the aqueous cleavage of the Hf-O bond of Hf(OH)3-OAl(OH)2(H2O) (a cluster model of doped or mixed HfO2) by F⁻, 3 further explicit waters, etchant at 1 mol/L, a path on which the metal first binds the new group by B3LYP-D4/C-PCM (remark: this method missed its lab check; the metal has fewer neighbors than in many solids, so may react far more easily than its film; the metal may hold too few waters; ωB97M-V's barriers on metals are below measured ones; forms with a further bridge, which can be much lower, were left out) -> Gibbs energy rise at 25 °C (between the two points that set ωB97M-V's barrier) 44.9 kJ/mol